{"compound": "SnSi7", "space_group": "P-43m, no. 215", "method": "B3LYP", "computed electronic band gap [eV]": 1.31}